Calculated properties

monoclinic HfO2, W_i defect, total magnetic moment 1 μB for q = +1 and 0 μB for q = 0
functional: HISS
remark: the spin is unsure; the host also self-traps holes; such values missed their lab check
luminescence band width at 0 K for capture of a hole by the defect with charge 0: 0.48 eV

ZnF2(110) slab, ligand transfer F* + SnCl4 → Cl* + SnFCl3, which hands Cl to a top Zn atom (originally bonded to 5 F), 1.65 nm^2 surface supercell
functional: RPBE//r2SCAN+rVV10
remark: not checked against measurements; the product has a lower form
energy of reaction between the separated reactants and the separated products: 0.68 eV
energy to desorb the gaseous product: 0.15 eV